Q: What does r2SCAN+rVV10 give for interstitial H in SrCaBi6 (Fm-3m)?
A: The binding energy of one added H atom is -0.88 eV, the volume that one added H atom takes up is 7.9 Å³ and the change of the cell's net moment with one H atom added is 0.00 μB.

Q: What does DFT-r2SCAN give for the point defect Hᵢ in Lu₂Zr₁₁C₁₂ (#147)?
A: The binding energy of one added H atom is 1.54 eV, the volume that one added H atom takes up is -0.9 Å³ and the change of the cell's net moment with one H atom added is -0.99 μB.

Task: estimate the DFT-r2SCAN result for the point defect Hᵢ in C15b LaMgNi₄.
Answer: binding energy of one added H atom 0.40 eV, volume that one added H atom takes up 4.5 Å³ and change of the cell's net moment with one H atom added -0.58 μB

Task: estimate the DFT-r2SCAN result for the point defect Hᵢ in LaFe₄Co₅Si₄ (#140).
Answer: binding energy of one added H atom 0.54 eV, volume that one added H atom takes up 2.4 Å³, change of the cell's net moment with one H atom added 0.19 μB and net moment lost on adding one H atom -0.19 μB

Q: What does DFT-r2SCAN give for the point defect Hᵢ in LaGd₅Al₆O₁₈ (#11) (remark: may include the filling of a band)?
A: The binding energy of one added H atom is -3.56 eV.

Q: What does r2SCAN+rVV10 give for the point defect Hᵢ in PbY₄Te₃ (#139)?
A: The binding energy of one added H atom is -0.18 eV, the volume that one added H atom takes up is 4.7 Å³ and the change of the cell's net moment with one H atom added is 0.00 μB.

Q: What does DFT-r2SCAN give for the point defect Hᵢ in FeNi₂₄Ga₄Ge₃ (#221)?
A: The binding energy of one added H atom is 0.20 eV, the volume that one added H atom takes up is 1.8 Å³, the change of the cell's net moment with one H atom added is -1.03 μB and the net moment lost on adding one H atom is 1.03 μB.

Q: What does DFT-r2SCAN give for the point defect Hᵢ in Tl₂Bi₃Te₅ (#166)?
A: The binding energy of one added H atom is -0.45 eV, the volume that one added H atom takes up is 15.3 Å³ and the change of the cell's net moment with one H atom added is 0.00 μB.